First-principles data

## wurtzite gallium(III) nitride, V_N-P_N, charge 0, spin 1/2, about Cs symmetry, nucleus: Ga with 3 N at 1.96 to 1.97 Å and 1 Ga at 2.65 Å, 3.2 Å from the atom with the most spin
PBEsol on HSE06 geometries results
e²qQ/h for ⁶⁹Ga: 21.7 MHz
spin-up minus spin-down electron count in the atom's Voronoi cell: 0.100 electrons

## monoclinic gallium(III) oxide, N_i, charge 0, spin 1/2, about C1 symmetry, nucleus: Ga with 6 O at 1.90 to 2.07 Å, 2.72 Å from the atom with the most spin
r2SCAN on HSE06 geometries results
e²qQ/h for ⁶⁹Ga: -13.0 MHz
spin-up minus spin-down electron count in the atom's Voronoi cell: 0.013 electrons

## IGZO (P2/m), O_i-H_i, Ga and Zn ordered in rows, charge 0, spin 1/2, about C1 symmetry, nucleus: Ga with 5 O at 1.84 to 2.17 Å, 3.58 Å from the atom with the most spin
DD-PBE0 on HSE06 geometries results
remark: this charge is never the stable one
e²qQ/h for ⁶⁹Ga: 13.0 MHz
spin-up minus spin-down electron count in the atom's Voronoi cell: 0.001 electrons